First-principles data

Within PET-OMat-S (machine-learned potential), L21 InPd$_2$Mn (remark: without LO-TO splitting) is found to have an ω$_{max}$(Γ) of 173 cm^-1.
Within r2SCAN, SnAl$_2$MgO$_6$ in #146 (remark: without LO-TO splitting) is found to have an ω$_{max}$(Γ) of 712 cm^-1.
AuK$_2$Cs$_3$Sb$_2$ in #166 (+2.4% biaxial strain in the (0001) plane) was studied in RS-DDH, where its calculated min. direct gap equals 2.042 eV.
Within rVV10, HgCd$_3$S$_2$Se$_2$ in #160 (+1% biaxial strain in the (10-10) plane) is found to have a calculated energy band gap of 0.0 eV.
IrNiSi2 in Pmc21 was studied in r2SCAN, where its DOS within ~0.2 eV of E$_F$ equals 0.304 states/eV per atom.
Mo$_3$W in #71 (on the lattice of TiMo3) was studied in r2SCAN, where its nearest-neighbor distance averaged over all atoms equals 2.718 Å and its mean distance d$_{avg}$ of the 14 nearest atoms from the W site equals 2.908 Å.
In4NPAs2 in P-4m2 was studied in PBEsol (remark: without LO-TO splitting), where its ω$_{max}$(Γ) equals 380 cm^-1.
Within PBEsol, AgK$_2$OBr in #123 is found to have a Hill shear modulus of 18.11 GPa, an isotropic Young's modulus in the Voigt–Reuss–Hill (VRH) scheme of 45.78 GPa, an elastic stiffness coefficient c$_{11}$ of 48.51 GPa, an elastic stiffness coefficient c$_{12}$ of 10.41 GPa and an elastic stiffness coefficient c$_{13}$ of 16.82 GPa.